DFT results

Ti2FePdSb2 in I-42d, at 2.5 GPa | r2SCAN meta-GGA | V/N: 17.9 Å3/atom
InAl7As7P in Cm, -3% biaxial strain in the (100) plane | r2SCAN meta-GGA | V/N: 22.1 Å3/atom
Ca2HfBiO6 in C2/m | DFT (PBEsol) | V/N: 13.7 Å3/atom
MnFeCo3Ni3 in P4mm, +2.4% biaxial strain in the (001) plane | MEAM (force field) | V/N: 11.5 Å3/atom